Computed values

| compound | space group | functional | remark | zone-center transverse-optic mode frequency ω$_{TO}$ [1/cm] |
|---|---|---|---|---|
| scheelite-type BaMoO4 | I41/a | r²SCAN0 | the highest polar mode's | 843 |